Formula, Space group, Case, Functional, Remark, ²⁵Mg quadrupolar coupling constant C_Q [MHz], Atomic spin population (Voronoi partitioning) [electrons]
MgO, Fm3̄m, "Li_Mg–Li_Mg, charge -1, spin 1/2, about C2v symmetry, nucleus: Mg with 6 O at 2.09 to 2.17 Å, 4.59 Å from the atom with the most spin, mean of 2 alike", r2SCAN on HSE06 geometries, "HSE06, which gave the structure, may spread the hole too far", 2.49, 0.000